Computed values

compound & case & method & remark & log10 of the net rate per site in s⁻¹ at 150 °C, ignoring competing reactions & log10 of the net rate per site in s⁻¹ at 250 °C, ignoring competing reactions & log10 of the net rate per site in s⁻¹ at 350 °C, ignoring competing reactions \\
\hline
a-SiO$_2$ (4.1 OH/nm²) & reaction Ru(chd)(CO)3 → Ru(chd)(CO)2* + CO (Ru(chd)(CO)3 = tricarbonyl(1,3-cyclohexadiene)ruthenium) at a full inhibitor layer of (dimethylamino)trimethylsilane (bound by SiMe3(NMe2) + H* → SiC3H9* + C2H7N; 2.8 per nm²), less one molecule per cell,, 1.45 nm² slab cell, gas phase at 10 Pa & transition-state theory on r2SCAN+rVV10 & not checked against measurements; a product has no bond to the surface, and might desorb; one patch of a glass that a learned potential made; the slab has a lower form; with estimated vibrations & -13.4 & -11.0 & -9.2 \\
amorphous Si$_3$N$_4$ with surface densities of 4.3 NH$_2$ and 4.3 NH per nm² & reaction N-H* + Mo(NtBu)2(NMe2)2 → N-Mo(NtBu)2(NMe2)* + HNMe2 (Mo(NtBu)2(NMe2)2 = bis(tert-butylimido)bis(dimethylamido)molybdenum) at a full inhibitor layer of acetic acid (bound by AcOH + NH2* → C2H3O2* + NH3; 4.3 per nm²), 1.16 nm² slab cell, gas phase at 10 Pa & transition-state theory on r2SCAN+rVV10 & not checked against measurements; an unconfirmed saddle; crowded by its periodic images; its edge-sharing tetrahedra may be unusually reactive; one patch of a glass that a learned potential made; the slab has a lower form; with estimated vibrations & -19.9 & -17.1 & -15.2 \\